Relaxed structures from a DFT study of these cases:
- Si on Hf's site with added H near the interface of amorphous HfO2 on amorphous InGaZnO4
- Si on Hf's site near the interface of amorphous HfO2 on amorphous InGaZnO4

They can include metastable forms and reference structures, such as a clean host or a free molecule. Learned potentials proposed many of the starting structures, and made any amorphous part.

A periodic cell (Ga20HHf39In20O160SiZn20, charge +1), relaxed in r2SCAN:
261
Lattice="11 0 0 0 11 0 0 0 26.3517" pbc="T T T"
O 7.867 1.012 0.06
O 6.041 8.38 0.111
In 1.714 9.294 0.252
O 4.364 5.691 0.44
O 5.161 0.08 0.467
Ga 0.865 4.32 0.727
O 3.433 8.255 0.677
In 9.507 2.157 0.898
O 10.35 5.562 0.862
Zn 5.214 2.014 1.013
O 0.21 7.937 1.127
O 7.619 9.769 1.538
Zn 6.971 7.506 1.613
O 7.175 5.434 1.69
In 4.824 9.573 1.832
In 1.875 1.042 1.925
In 9.691 9.56 1.865
O 0.737 10.291 1.857
O 0.748 2.845 2.001
O 1.829 5.371 1.989
Zn 7.255 0.596 2.062
O 3.648 2.159 2.215
Ga 8.991 5.516 2.239
In 3.633 6.599 2.207
O 6.622 2.439 2.346
O 8.788 7.462 2.302
Ga 0.663 6.782 2.504
O 9.244 0.865 2.651
O 9.217 3.669 2.657
O 5.346 7.757 2.79
Zn 2.94 3.777 2.919
Zn 6.178 4.224 2.911
O 3.192 10.452 2.854
O 1.99 7.843 3.154
O 5.838 10.883 3.398
O 4.494 4.906 3.474
O 10.451 5.941 3.641
Ga 1.599 9.632 3.603
Zn 4.214 0.944 3.74
Zn 8.122 2.464 3.843
In 0.095 3.858 3.8
O 10.331 9.325 3.937
O 1.221 0.652 4.105
O 7.647 6.033 4.524
In 9.113 7.637 4.515
In 10.191 0.418 4.608
O 1.985 4.028 4.604
In 5.771 7.231 4.764
Ga 6.835 10.424 4.848
O 6.762 3.311 5.029
O 3.654 6.851 4.996
O 7.284 8.694 4.989
O 8.17 0.726 5.238
O 10.208 2.678 5.232
O 3.728 1.777 5.405
O 2.035 9.48 5.468
In 3.646 4.833 5.561
Ga 7.26 4.856 5.883
In 1.999 0.701 6.121
Zn 5.431 2.201 6.064
Ga 2.979 8.06 6.156
O 5.971 0.159 6.317
O 5.631 5.637 6.33
O 9.935 7.594 6.451
O 10.957 10.839 6.532
O 4.741 8.556 6.686
Zn 0.377 8.899 6.784
Ga 10.633 3.142 6.967
Ga 7.743 1.032 7.096
O 8.345 4.959 7.371
O 0.066 4.859 7.457
O 1.811 7.53 7.466
Ga 4.864 10.217 7.466
O 3.26 4.523 7.594
Ga 9.743 6.195 7.582
O 0.993 2.016 7.67
O 6.459 2.3 7.723
Zn 5.575 7.062 7.682
O 3.137 10.826 7.744
O 9.185 2.252 7.788
Zn 1.743 5.687 8.067
O 8.49 10.686 8.114
In 10.403 0.528 8.501
O 7.206 7.36 8.643
In 7.79 3.55 8.919
O 0.593 9.708 8.911
O 5.788 10.479 8.996
Ga 4.244 4.63 9.212
O 4.484 6.577 9.192
Zn 1.97 2.487 9.25
O 10.161 6.834 9.304
In 7.563 9.261 9.266
Ga 2.378 10.153 9.314
Zn 5.57 1.436 9.432
O 3.919 2.779 9.656
O 6.08 4.578 9.905
O 3.644 9.037 10.027
O 2.486 5.468 10.123
Ga 10.86 8.44 10.079
O 7.217 2.033 10.328
O 2.188 0.661 10.36
O 10.088 1.042 10.52
In 6.292 6.672 10.49
Ga 3.139 7.258 10.491
O 8.954 4.084 10.613
O 9.25 9.181 10.686
O 0.961 3.09 10.82
Ga 9.557 5.812 10.771
O 1.398 8.042 11.03
O 6.479 8.817 11.098
Ga 4.921 9.844 11.201
O 5.211 0.646 11.301
In 8.282 0.603 11.393
Ga 1.58 4.647 11.549
Zn 0.678 0.63 11.58
In 3.584 1.815 11.577
O 8.102 6.569 11.569
Zn 7.016 3.381 11.767
O 0.039 5.705 11.788
O 4.496 6.729 11.823
In 10.12 3.16 12.257
O 3.271 3.784 12.436
In 8.49 8.524 12.637
O 0.371 10.035 12.616
Ga 4.382 5.204 12.8
O 4.174 9.408 12.84
O 8.244 2.17 12.882
Ga 1.032 8.371 12.945
O 6.071 4.45 13.073
O 7.949 10.547 13.132
O 0.327 1.714 13.252
O 1.013 4.186 13.385
O 1.923 6.793 13.431
O 3.007 1.113 13.451
Zn 7.663 5.746 13.522
O 10.301 7.682 13.509
Zn 5.423 8.184 13.528
O 9.324 4.702 13.577
O 7.129 7.562 13.855
Hf 10.966 5.815 14.043
Hf 2.006 2.661 14.191
Zn 10.916 10.969 14.178
Zn 3.279 10.333 14.303
Hf 7.773 1.028 14.643
O 4.192 5.593 14.616
O 1.836 8.922 14.842
O 6.106 2.308 15.104
Hf 2.857 7.154 15.259
O 9.422 0.326 15.404
Hf 5.461 4.189 15.358
O 4.622 8.175 15.354
O 7.343 4.989 15.463
O 9.017 2.807 15.731
O 3.601 3.012 15.717
O 1.442 5.661 15.69
O 0.961 0.189 15.809
O 0.972 2.702 15.849
O 6.538 10.88 15.83
Si 8.768 4.391 16.019
O 9.897 5.572 15.951
O 3.98 10.689 16.1
Hf 4.911 1.335 16.514
Hf 10.531 1.473 16.73
Hf 5.662 9.225 16.714
Hf 1.044 9.516 16.87
O 7.291 8.063 16.985
O 10.56 7.996 17.099
O 2.208 7.697 17.169
O 5.535 4.396 17.355
Hf 0.473 6.169 17.393
Hf 2.046 3.348 17.454
O 0.074 4.047 17.668
O 8.335 4.395 17.709
H 7.827 3.575 17.841
O 4.897 7.45 17.929
O 10.427 10.508 17.851
O 6.062 1.537 18.105
Hf 6.446 6.249 18.148
Hf 8.892 8.663 18.145
O 3.615 2.216 18.206
O 2.273 10.145 18.28
O 1.146 1.8 18.406
O 9.37 1.912 18.354
O 2.159 5.173 18.509
O 5.096 9.938 18.589
O 7.919 10.338 18.668
Hf 3.438 8.478 19.047
O 8.049 7.05 19.147
Hf 5.255 3.235 19.238
Hf 10.002 3.683 19.337
O 10.581 5.939 19.288
Hf 9.604 0.349 19.637
Hf 2.621 0.744 19.613
O 5.71 5.36 19.731
Hf 6.306 0.182 19.811
O 1.602 7.756 19.752
O 9.896 8.729 19.987
O 6.869 2.62 20.223
O 4.607 1.279 20.363
O 8.628 4.688 20.377
Hf 1.399 5.741 20.365
O 0.479 0.073 20.551
O 3.024 9.928 20.601
O 0.556 3.919 20.691
O 4.2 7.581 20.696
O 9.763 2.143 20.788
O 4.102 3.804 20.796
Hf 9.222 6.605 20.851
O 8.088 0.163 20.996
Hf 0.672 9.069 21.089
O 2.295 1.867 21.313
O 5.984 9.846 21.47
Hf 4.624 5.709 21.625
O 0.11 6.897 21.744
Hf 7.622 3.595 21.813
Hf 0.433 2.123 21.895
O 7.928 7.742 21.877
O 2.518 5.884 22.001
Hf 4.137 2.298 22.324
O 6.474 5.187 22.265
Hf 4.15 9.185 22.265
Hf 7.888 9.71 22.416
O 2.036 8.641 22.582
O 10.075 9.489 22.567
O 4.044 0.193 22.834
O 8.885 5.41 22.773
O 6.17 2.425 22.879
O 5.068 7.345 23.106
O 4.132 4.252 23.221
O 8.732 2.794 23.323
O 0.638 0.725 23.461
O 0.418 3.32 23.516
Hf 1.507 6.914 23.458
Hf 7.228 6.662 23.557
O 8.504 0.026 24.028
O 7.233 8.697 24.12
O 3.246 2.076 24.284
Hf 9.684 4.355 24.374
Hf 10.39 10.366 24.399
O 3.927 9.23 24.506
O 6.11 0.261 24.563
Hf 7.284 1.954 24.591
O 0.073 5.967 24.582
O 2.935 6.308 24.706
Hf 4.109 0.204 24.87
O 5.883 5.798 24.896
O 0.6 8.576 24.895
Hf 1.198 2.014 25.015
Hf 3.983 4.32 25.187
O 8.512 6.287 25.18
Hf 4.571 7.389 25.328
O 5.551 3.035 25.733
O 8.225 3.566 25.652
Hf 7.264 9.984 25.791
O 10.767 0.759 25.912
O 10.745 3.295 25.932
Hf 10.15 7.227 25.873
O 9.287 9.194 25.916
O 2.25 3.648 26.021
O 2.366 0.361 26.121
Zn 6.821 4.779 26.267

A periodic cell (Ga20HHf39In20O160SiZn20, charge +1), relaxed in r2SCAN:
261
Lattice="11 0 0 0 11 0 0 0 26.3517" pbc="T T T"
O 7.855 1.025 0.067
O 6.023 8.392 0.125
In 1.703 9.308 0.242
O 4.344 5.7 0.448
O 5.154 0.087 0.471
Ga 0.859 4.33 0.723
O 3.416 8.264 0.683
In 9.506 2.165 0.891
O 10.353 5.579 0.876
Zn 5.206 2.021 1.008
O 0.202 7.951 1.13
O 7.612 9.776 1.55
Zn 6.964 7.513 1.614
O 7.169 5.443 1.69
In 4.819 9.575 1.832
In 1.872 1.049 1.909
In 9.685 9.567 1.866
O 0.73 10.302 1.857
O 0.737 2.846 1.993
O 1.821 5.368 1.999
Zn 7.246 0.604 2.064
O 3.642 2.164 2.215
Ga 8.984 5.523 2.243
In 3.62 6.607 2.213
O 6.609 2.443 2.347
O 8.781 7.469 2.305
Ga 0.651 6.784 2.498
O 9.233 0.886 2.662
O 9.214 3.678 2.652
O 5.336 7.759 2.797
Zn 2.937 3.786 2.913
Zn 6.168 4.228 2.889
O 3.189 10.457 2.85
O 1.979 7.841 3.161
O 5.835 10.884 3.407
O 4.495 4.905 3.478
O 10.447 5.946 3.648
Ga 1.599 9.636 3.597
Zn 4.21 0.95 3.735
Zn 8.126 2.463 3.826
In 0.095 3.862 3.794
O 10.328 9.33 3.937
O 1.227 0.649 4.108
O 7.646 6.021 4.514
In 9.111 7.636 4.513
In 10.199 0.421 4.609
O 1.986 4.012 4.606
In 5.768 7.207 4.759
Ga 6.838 10.409 4.846
O 6.783 3.281 5.04
O 3.65 6.831 5.005
O 7.278 8.677 4.998
O 10.217 2.677 5.23
O 8.184 0.694 5.251
O 3.743 1.769 5.417
O 2.044 9.473 5.466
In 3.649 4.808 5.564
Ga 7.273 4.838 5.871
In 2.011 0.685 6.117
Zn 5.455 2.175 6.065
Ga 2.983 8.051 6.156
O 5.987 0.136 6.329
O 5.637 5.605 6.325
O 9.936 7.595 6.45
O 10.966 10.831 6.539
O 4.75 8.53 6.693
Zn 0.382 8.893 6.776
Ga 10.647 3.145 6.963
Ga 7.778 1.013 7.098
O 8.371 4.934 7.348
O 0.085 4.862 7.452
O 1.821 7.536 7.479
Ga 4.876 10.193 7.465
O 3.262 4.507 7.604
Ga 9.751 6.189 7.573
O 1.012 2.009 7.663
O 6.485 2.267 7.729
Zn 5.585 7.028 7.677
O 3.152 10.802 7.745
O 9.213 2.23 7.782
Zn 1.758 5.69 8.074
O 8.511 10.699 8.175
In 10.441 0.54 8.51
O 7.246 7.295 8.61
In 7.8 3.533 8.909
O 0.609 9.715 8.924
O 5.799 10.432 9.005
Zn 2.038 2.456 9.212
Ga 4.266 4.599 9.21
O 4.525 6.545 9.204
In 7.577 9.201 9.216
O 10.213 6.852 9.286
Ga 2.409 10.106 9.309
Zn 5.619 1.397 9.425
O 3.969 2.728 9.628
O 6.1 4.524 9.902
O 3.672 8.998 10.04
O 2.524 5.452 10.13
Ga 10.886 8.447 10.088
O 7.283 1.98 10.327
O 2.227 0.61 10.362
O 9.136 4.047 10.428
In 6.338 6.604 10.479
Ga 3.174 7.228 10.523
O 10.148 1.067 10.565
Ga 9.659 5.768 10.718
O 9.254 9.191 10.671
O 1.065 3.044 10.804
O 1.415 8.056 11.061
O 6.514 8.738 11.054
Ga 4.98 9.801 11.191
In 8.337 0.477 11.349
O 5.276 0.612 11.316
O 8.173 6.465 11.522
Zn 0.757 0.55 11.607
In 3.619 1.762 11.558
Ga 1.664 4.595 11.562
Zn 6.934 3.172 11.828
O 0.108 5.634 11.774
O 4.54 6.677 11.84
In 10.154 3.037 12.032
O 3.375 3.721 12.389
In 8.504 8.396 12.585
O 0.274 10.009 12.645
Ga 4.45 5.144 12.811
O 4.261 9.375 12.841
O 8.245 2.046 12.87
Ga 1.021 8.366 12.983
O 6.13 4.364 13.082
O 7.887 10.391 13.066
O 0.344 1.728 13.216
O 3.013 1.045 13.421
O 1.189 4.196 13.405
O 1.938 6.783 13.442
O 9.433 4.523 13.501
Zn 7.756 5.604 13.494
O 10.312 7.599 13.466
Zn 5.456 8.092 13.53
O 7.154 7.418 13.788
Hf 0.017 5.744 14.015
Zn 10.833 0.032 14.162
Hf 2.037 2.606 14.194
Zn 3.327 10.277 14.291
Hf 7.601 0.802 14.529
O 4.225 5.534 14.622
H 9.327 3.324 14.802
O 1.846 8.904 14.824
O 6.121 2.23 15.102
O 9.336 0.58 15.343
Hf 2.868 7.109 15.255
O 4.63 8.129 15.339
Hf 5.497 4.142 15.391
O 7.331 5.066 15.49
O 3.615 2.961 15.701
O 1.458 5.633 15.721
O 0.909 0.188 15.759
O 0.974 2.72 15.837
O 9.144 3.154 15.766
O 6.479 10.749 15.81
O 9.901 5.748 15.895
O 3.926 10.648 16.12
Si 8.716 4.696 16.284
Hf 4.865 1.29 16.523
Hf 10.569 1.494 16.773
Hf 5.643 9.114 16.766
Hf 1.061 9.535 16.852
O 7.316 8.026 16.996
O 10.574 8.065 17.129
O 2.211 7.705 17.154
Hf 2.026 3.392 17.449
O 5.507 4.349 17.361
Hf 0.475 6.228 17.404
O 0.038 4.098 17.662
O 8.323 4.739 17.839
O 10.421 10.576 17.816
O 4.913 7.402 17.939
O 6 1.468 18.111
O 3.581 2.235 18.207
Hf 6.537 6.194 18.203
Hf 8.886 8.685 18.181
O 9.323 1.951 18.299
O 2.252 10.153 18.29
O 1.128 1.811 18.356
O 2.134 5.199 18.524
O 5.071 9.889 18.62
O 7.901 10.358 18.652
Hf 3.437 8.456 19.053
Hf 5.263 3.214 19.218
Hf 9.832 3.764 19.259
O 10.534 6.012 19.281
O 7.999 7.16 19.251
Hf 9.567 0.391 19.621
Hf 2.585 0.757 19.621
O 1.583 7.765 19.745
Hf 6.276 0.168 19.824
O 5.727 5.328 19.753
O 9.909 8.819 19.987
O 6.847 2.566 20.237
O 4.563 1.256 20.364
O 8.569 4.754 20.444
Hf 1.346 5.746 20.369
O 0.45 0.135 20.537
O 0.452 3.953 20.64
O 2.96 9.927 20.614
O 9.68 2.192 20.745
O 4.186 7.582 20.707
O 4.113 3.793 20.788
Hf 9.207 6.639 20.897
O 8.069 0.156 20.99
Hf 0.686 9.113 21.078
O 2.249 1.918 21.299
O 5.96 9.855 21.492
Hf 4.609 5.696 21.626
Hf 0.37 2.179 21.847
Hf 7.577 3.581 21.808
O 0.098 6.933 21.752
O 7.914 7.774 21.913
O 2.49 5.879 21.991
Hf 4.104 2.301 22.316
O 6.455 5.191 22.294
Hf 4.127 9.187 22.277
Hf 7.871 9.735 22.435
O 2.023 8.65 22.596
O 10.065 9.516 22.568
O 4.009 0.199 22.835
O 8.875 5.47 22.816
O 6.135 2.424 22.89
O 5.048 7.357 23.117
O 4.105 4.259 23.216
O 8.703 2.814 23.315
O 0.594 0.768 23.436
O 0.386 3.355 23.492
Hf 1.49 6.922 23.455
Hf 7.208 6.678 23.575
O 8.49 0.047 24.038
O 7.212 8.715 24.142
O 3.225 2.087 24.279
Hf 9.668 4.373 24.368
Hf 10.382 10.388 24.39
O 3.911 9.244 24.516
O 6.095 0.27 24.566
Hf 7.263 1.968 24.597
O 0.053 5.988 24.59
O 2.919 6.318 24.706
Hf 4.095 0.22 24.87
O 5.856 5.805 24.906
O 0.583 8.595 24.896
Hf 1.178 2.039 24.986
Hf 3.975 4.333 25.185
O 8.479 6.31 25.224
Hf 4.549 7.4 25.335
O 5.538 3.04 25.728
O 8.216 3.575 25.652
Hf 7.25 9.997 25.8
O 10.764 0.783 25.908
O 10.736 3.317 25.923
Hf 10.133 7.245 25.88
O 9.277 9.217 25.924
O 2.24 3.663 26.013
O 2.355 0.373 26.116
Zn 6.831 4.806 26.259

A periodic cell (Ga20HHf39In20O160SiZn20, charge +1), relaxed in r2SCAN:
261
Lattice="11 0 0 0 11 0 0 0 26.3517" pbc="T T T"
O 7.847 1.026 0.073
O 6.02 8.396 0.125
In 1.701 9.313 0.242
O 4.346 5.703 0.446
O 5.149 0.093 0.474
Ga 0.858 4.336 0.725
O 3.414 8.269 0.682
In 9.495 2.175 0.892
O 10.349 5.583 0.874
Zn 5.204 2.025 1.014
O 0.203 7.955 1.131
Zn 6.966 7.527 1.616
O 7.608 9.778 1.553
O 7.168 5.454 1.695
In 4.815 9.583 1.835
In 1.87 1.057 1.913
In 9.684 9.578 1.866
O 0.731 10.308 1.858
O 0.743 2.858 2
O 1.822 5.379 1.996
Zn 7.244 0.606 2.072
O 3.642 2.171 2.22
Ga 8.985 5.528 2.244
In 3.619 6.614 2.207
O 8.783 7.475 2.308
O 6.607 2.449 2.355
Ga 0.652 6.793 2.502
O 9.232 0.89 2.662
O 9.212 3.683 2.656
O 5.334 7.766 2.794
Zn 2.933 3.795 2.91
Zn 6.165 4.235 2.887
O 3.186 10.466 2.856
O 1.98 7.85 3.165
O 5.833 10.89 3.416
O 4.494 4.915 3.477
O 10.447 5.951 3.648
Ga 1.593 9.644 3.598
Zn 4.208 0.958 3.743
Zn 8.121 2.472 3.835
In 0.093 3.868 3.798
O 10.328 9.339 3.937
O 1.224 0.661 4.11
O 7.649 6.024 4.522
In 9.11 7.645 4.511
In 10.196 0.429 4.612
O 1.986 4.021 4.606
In 5.77 7.208 4.75
Ga 6.834 10.416 4.857
O 3.652 6.841 5.011
O 7.275 8.682 4.996
O 6.782 3.285 5.056
O 10.21 2.689 5.236
O 8.182 0.702 5.255
O 3.744 1.771 5.428
O 2.036 9.484 5.467
In 3.649 4.816 5.559
Ga 7.274 4.844 5.884
In 2.009 0.691 6.123
Zn 5.454 2.184 6.082
Ga 2.981 8.067 6.153
O 5.993 0.145 6.346
O 5.634 5.612 6.324
O 9.941 7.603 6.442
O 10.964 10.844 6.543
O 4.743 8.556 6.685
Zn 0.378 8.906 6.78
Ga 10.641 3.156 6.968
Ga 7.778 1.023 7.105
O 8.364 4.948 7.365
O 0.084 4.874 7.451
O 1.826 7.554 7.485
Ga 4.878 10.204 7.482
O 3.257 4.511 7.598
Ga 9.749 6.2 7.567
O 1.007 2.021 7.665
O 6.485 2.275 7.749
Zn 5.572 7.051 7.652
O 9.209 2.24 7.789
O 3.15 10.805 7.757
Zn 1.76 5.704 8.058
O 8.517 10.701 8.169
In 10.438 0.555 8.517
O 7.226 7.342 8.59
In 7.801 3.535 8.941
O 0.602 9.731 8.929
O 5.8 10.437 9.027
Zn 2.032 2.466 9.211
Ga 4.258 4.608 9.202
O 4.511 6.568 9.182
In 7.586 9.225 9.239
O 10.206 6.887 9.27
Ga 2.408 10.103 9.321
Zn 5.616 1.402 9.435
O 3.964 2.735 9.635
O 6.088 4.542 9.886
O 2.542 5.451 10.128
Ga 10.877 8.467 10.096
O 3.689 9.017 10.065
O 7.297 1.95 10.344
O 2.216 0.614 10.361
O 9.187 4.059 10.401
In 6.323 6.63 10.428
Ga 3.174 7.24 10.509
O 10.133 1.071 10.577
Ga 9.696 5.774 10.697
O 9.247 9.21 10.708
O 1.058 3.04 10.81
O 1.431 8.086 11.038
O 6.534 8.756 11.103
Ga 4.991 9.819 11.225
O 5.258 0.642 11.337
In 8.355 0.429 11.4
O 8.181 6.517 11.441
Ga 1.644 4.603 11.546
Zn 0.743 0.548 11.6
In 3.582 1.772 11.561
O 0.159 5.73 11.737
O 4.559 6.684 11.828
Zn 6.821 3.018 11.872
In 10.121 3.019 12.061
O 3.344 3.73 12.401
O 0.299 10.002 12.638
In 8.477 8.401 12.653
Ga 4.428 5.148 12.787
O 8.236 2.029 12.878
O 4.311 9.363 12.878
Ga 1.02 8.354 12.964
O 6.093 4.313 13.068
Zn 7.747 5.472 13.134
O 0.327 1.697 13.222
O 7.921 10.408 13.164
O 3.011 1.051 13.436
O 1.13 4.176 13.376
O 9.419 4.596 13.359
O 1.937 6.793 13.441
O 10.297 7.615 13.48
Zn 5.468 8.024 13.546
O 7.16 7.234 13.827
Hf 10.992 5.739 13.991
Hf 1.979 2.592 14.186
Zn 10.894 10.977 14.192
Zn 3.347 10.283 14.294
Hf 7.707 0.937 14.635
O 4.221 5.568 14.593
O 1.847 8.928 14.826
O 6.105 2.271 15.12
H 7.382 6.142 15.192
Hf 2.854 7.147 15.265
O 9.4 0.417 15.396
Hf 5.371 4.119 15.403
O 4.66 8.114 15.352
O 7.335 5.184 15.504
O 3.603 2.982 15.696
O 1.456 5.655 15.702
O 0.941 0.233 15.798
O 0.952 2.748 15.841
O 8.967 2.95 15.826
O 6.511 10.817 15.844
O 9.898 5.615 15.85
O 3.963 10.623 16.122
Si 8.77 4.493 16.263
Hf 4.896 1.27 16.533
Hf 10.488 1.553 16.739
Hf 5.668 9.134 16.766
O 7.348 8.026 16.948
Hf 1.045 9.56 16.867
O 10.565 8.035 17.086
O 2.215 7.721 17.162
O 5.503 4.354 17.344
Hf 0.44 6.195 17.373
Hf 2.001 3.365 17.468
O 10.992 4.068 17.653
O 8.314 4.721 17.806
O 10.404 10.543 17.836
O 4.953 7.419 17.945
O 6.016 1.478 18.123
O 3.586 2.226 18.196
Hf 6.566 6.187 18.213
Hf 8.906 8.701 18.161
O 2.257 10.16 18.293
O 1.118 1.812 18.381
O 9.328 1.931 18.352
O 2.099 5.186 18.503
O 5.076 9.904 18.614
O 7.894 10.35 18.662
Hf 3.446 8.461 19.045
Hf 5.265 3.21 19.224
O 8.004 7.176 19.239
Hf 9.809 3.758 19.275
O 10.529 6.011 19.272
Hf 9.578 0.379 19.639
Hf 2.582 0.76 19.623
O 5.729 5.32 19.744
Hf 6.284 0.171 19.833
O 1.595 7.768 19.752
O 9.917 8.8 19.985
O 6.848 2.572 20.248
O 4.565 1.264 20.365
O 8.548 4.771 20.436
Hf 1.338 5.752 20.356
O 0.457 0.131 20.548
O 0.442 3.958 20.639
O 2.967 9.927 20.614
O 4.191 7.581 20.701
O 9.667 2.198 20.783
O 4.107 3.797 20.784
Hf 9.208 6.653 20.887
O 8.07 0.154 20.997
Hf 0.693 9.108 21.078
O 2.25 1.923 21.303
O 5.959 9.858 21.496
Hf 4.605 5.698 21.623
O 0.097 6.932 21.749
Hf 7.583 3.584 21.819
Hf 0.371 2.191 21.856
O 7.912 7.774 21.912
O 2.485 5.877 21.982
Hf 4.102 2.304 22.316
O 6.45 5.193 22.291
Hf 4.127 9.189 22.275
Hf 7.871 9.735 22.442
O 2.025 8.647 22.598
O 10.062 9.517 22.569
O 4.007 0.202 22.836
O 8.872 5.461 22.814
O 6.134 2.432 22.895
O 5.044 7.358 23.116
O 4.102 4.263 23.214
O 8.693 2.821 23.342
O 0.593 0.773 23.441
O 0.383 3.363 23.5
Hf 1.491 6.916 23.45
Hf 7.208 6.676 23.571
O 8.486 0.043 24.045
O 7.209 8.711 24.145
O 3.224 2.092 24.281
Hf 9.662 4.381 24.383
Hf 10.38 10.392 24.391
O 3.91 9.248 24.516
O 6.092 0.273 24.568
Hf 7.25 1.978 24.612
O 0.053 5.993 24.591
O 2.921 6.318 24.704
Hf 4.092 0.223 24.87
O 5.857 5.807 24.904
O 0.58 8.601 24.897
Hf 1.175 2.042 24.991
Hf 3.973 4.336 25.184
O 8.482 6.306 25.22
Hf 4.55 7.404 25.332
O 5.537 3.042 25.731
O 8.215 3.578 25.679
Hf 7.249 9.999 25.801
O 10.759 0.787 25.912
O 10.736 3.32 25.929
Hf 10.134 7.251 25.881
O 9.275 9.219 25.929
O 2.239 3.668 26.016
O 2.352 0.379 26.118
Zn 6.83 4.819 26.265
